Simulation summary

crystal & symmetry & system & functional & substitutional energy [eV] \\
\hline
perovskite YTiO3 & Pnma & Mg substituting for Y, 1 in 8 & GGA-PBEsol & 1.53 \\